DFT results

r2SCAN gives In6PBi2Sb3 in Cm a mean distance d_avg of the 4 nearest atoms from the Bi site of 2.882 Å.
HSE06 predicts that monoclinic InGaAl4Bi2Sb4 in No. 8 has a mean distance d_avg of the 4 nearest atoms from the Bi site of 2.766 Å.
r2SCAN gives monoclinic In5P2Bi2Sb in No. 5 a mean distance d_avg of the 4 nearest atoms from the Bi site of 2.895 Å.